Calculated properties

the lutetium bismuth oxide Lu3Bi13O24 in R3 was studied in r2SCAN meta-GGA, where its modulus of elasticity in shear equals 33 GPa and its modulus of elasticity equals 82 GPa.